Calculated properties

| Formula | Symmetry | Case | Method | Remark | Result |
|---|---|---|---|---|---|
| the aqueous cleavage of the Si-O bond of SiF2-O in the ring SiF2O(SiH2O)3 (a cluster model of SiO2) by HF with H3O⁺ | - | 3 further explicit waters, etchant at 1 mol/L, its parts already together, associative path | LC-ωPBE-D3(BJ)/SMD//B3LYP-D4 | this method missed its lab check; in ωB97M-V/SMD it lies below a neighboring minimum, so is no barrier from that side | G_rel of the 2nd TS (H transfer, 25 °C, reference: reactants at infinite separation) 47.8 kJ/mol; Gibbs energy ΔG of the Si–O bond-breaking transition state TS3 at 25 °C referenced to infinitely separated reactants 49.6 kJ/mol |
| monoclinic HfO₂ | P2₁/c, #14 | C(O)-Si(Hf) pair, charge +3, spin 1/2, on the O site with 3 Hf at a mean 2.08 Å, about C1 symmetry, nucleus: C with 2 O at 1.33 to 1.38 Å, 1 Si at 1.84 Å and 1 Hf at 2.71 Å, part of the defect and with the most spin | PBEsol on HSE06 geometries | - | isotropic ¹³C hyperfine coupling constant 86.1 MHz; ¹³C anisotropic hyperfine parameter b (A∥ = a + 2b) 48.0 MHz; Voronoi spin population of the atom 0.504 electrons |
| vacancy-compensated La-doped Hf₀.₅Zr₀.₅O₂ in the antipolar Pbca structure, 6.25% La on cation sites, 1.56% V_O on O sites | - | ε_xx = ε_yy = -1% referred to the polar phase's (111) plane, this phase's own lowest-energy orientation, one SQS realization, Hf₁₅Zr₁₅La₂O₆₃ | r²SCAN | not checked against measurements | shortest edge length of the pseudo-cubic unit cell 5.037 Å; median of the three pseudocubic lattice parameters 5.102 Å; longest cell edge in the pseudocubic setting 5.265 Å |
| restructured amorphous Al₂O₃ bearing OH groups, of which 1.8 per nm² have been replaced with fluorine | - | surface unit cell of 1.11 nm² | r2SCAN+rVV10 | one patch of a glass that a learned potential made | vacuum potential energy step change from the unmodified surface, relative to the deep-slab potential 0.51 eV |
| single K atom on suspended single-layer 1T-HfSe₂ with one V_Se in the top face | - | at its adsorption site for approach from above | r2SCAN+rVV10 | - | electrons lost by K according to Bader charge analysis 0.87 e; local magnetic moment on the K atom from Hirshfeld partitioning 0.09 μ_B; total magnetic moment 1 μ_B; closest K–Hf distance 4.04 Å |
| alpha-AlF₃ | - | Mgᵢ defect | G₀W₀@r2SCAN + r2SCAN relaxation energies | a lower state may be missing; the guest may have taken a host atom's site; an unsure finite-size correction; the host's gap may be too narrow; the carriers probably lie mostly on the host's atoms; not converged with the cell's size; not checked against measurements | (0/2+) thermodynamic transition level above the valence band edge 10.20 eV |
| amorphous TiO2 with 4.1 OH per nm² | - | reaction Mo(NtBu)2(NMe2)2 → Mo(NtBu)2(NMe2)* + NMe2* (Mo(NtBu)2(NMe2)2 = bis(tert-butylimido)bis(dimethylamido)molybdenum), 1.46 nm² cell, gas at 10 Pa | transition-state theory on r2SCAN+rVV10 | this method missed its lab check on sticking probabilities; a higher saddle may lie on the way; a lower path may exist; one patch of a glass that a learned potential made; the product can fall back, so it assumes a further step that takes 1 s; the saddle covers only part of the step; the saddle may be that of another motion; with estimated vibrations | log10 of net reaction events per site per second at 150 °C, disregarding competing reactions -3.1; log10 of net reaction events per site per second at 250 °C, disregarding competing reactions -6.1; log10 of net reaction events per site per second at 350 °C, disregarding competing reactions -8.2; log10 of net reaction events per site per second at 450 °C, disregarding competing reactions -9.7 |
| an isolated pair of neutral H and Rh atoms | - | lowest electronic state found, relative to the separate atoms | scalar-relativistic MP2 | not checked against measurements | pair potential V(r) at r = 1.2 Å -1.530 eV; pair potential V(r) at r = 1.3 Å -2.401 eV |
| GaN | P6₃mc, #186 | ordered alloy with Be on 1 of 8 Ga sites, wurtzite phase, neutral Ga₇BeN₈ cell with P3m1 symmetry, under uniaxial tensile stress in the [0001] direction | r²SCAN | - | true tensile stress σ at ε = 1% 3.27 GPa; true tensile stress σ at ε = 2.5% 8.27 GPa; true tensile stress σ at ε = 5% 16.2 GPa; true tensile stress σ at ε = 7.5% 23.4 GPa; true tensile stress σ at ε = 8.8% 25.6 GPa; true tensile stress σ at ε = 9.4% 26.0 GPa |
| fluorite-structured CoSi₂(100)-Si surface with 1 O adatom/cell | - | 113 Å² surface supercell | LAK + Boltzmann transport | the same calculation in r2SCAN missed its lab check on pure metals; the bare face reconstructs in this cell | drift-momentum loss fraction 1 − p on electron scattering (specular = 0) 0.646; one surface's contribution to (ρ − ρ_0)d in a thick film 10.52 μΩ cm nm; effective diffuse-scattering area per defect 0.7 Å²; Δ(ρd) at 1 defect/nm², relative to the clean surface 0.12 μΩ cm nm |
| fluorinated wurtzite ZnO(10-10), with 11.9 F per nm² | - | surface Zn atom (bonded to 3 O and F; 2.6 Å below the surface's top heavy atom; one of 4 alike) | HSE06 ΔSCF on r2SCAN+rVV10 geometries | its lab check passed, but had no case like this; the surface is metastable, as it has a lower form; its calibration, in a metal, may not carry over | vacuum-referenced Zn 2p3/2 core-level binding energy calibrated against one experimental peak 1028.15 eV |
| Mo native oxide, modeled as a-MoO₃ with 4.1 OH/nm² | - | reaction MoCp2H2 → MoH(C5H5)2* + H* (MoCp2H2 = bis(cyclopentadienyl)dihydridomolybdenum), 1.46 nm² surface unit cell | r2SCAN+rVV10 | one patch of a glass that a learned potential made | Bader charge of the reacting O atom at the transition state -1.01 e; Bader charge of the reacting H atom at the transition state -0.20 e |